| Crystal | Case | Functional | Remark | E_t − E_V (+1/0, m-ZrO2) [eV] | (+1/0) charge-state transition energy measured downward from the bottom of the monoclinic ZrO2 conduction band [eV] | +1/0 trap level above the valence band edge of amorphous SiO2 [eV] | Separation between the amorphous SiO2 conduction-band edge and the +1/0 trap level, E_C − E_t [eV] |
|---|---|---|---|---|---|---|---|
| an O vacancy near the interface of monoclinic ZrO2(001) on amorphous SiO2 | 0.5 Å into the monoclinic ZrO2 from interface 2, at a site bonded to 1 Si + 2 Zr | HSE06 hybrid DFT | one site in one model; a metastable level; this method missed its lab check | 3.41 | 1.80 | 4.03 | 3.44 |